Calculated properties

IGZO in #10, Hᵢ–v_{In}, Ga and Zn ordered in rows, charge -1, spin 1/2, on the In site with 6 O at a mean 2.19 Å, about Cs symmetry, nucleus: In with 6 O at 2.10 to 2.27 Å, 2.23 Å from the atom with the most spin, mean of 2 alike
functional: hybrid DFT (HSE06)
remark: the isotropic part lacks core polarization
isotropic ¹¹⁵In hyperfine coupling a: -77.4 MHz
axial ¹¹⁵In hyperfine coupling b (A∥ = a + 2b): -2.14 MHz

bixbyite indium oxide, Na_{In} center, charge -1, spin 1/2, on the In site with 6 O at a mean 2.18 Å, about C1 symmetry, nucleus: In with 6 O at 2.13 to 2.25 Å, 2.22 Å from the atom with the most spin
functional: r²SCAN on HSE06 geometries
remark: this charge is never the stable one; the isotropic part lacks core polarization
isotropic ¹¹⁵In hyperfine coupling a: -77.2 MHz
axial ¹¹⁵In hyperfine coupling b (A∥ = a + 2b): -2.59 MHz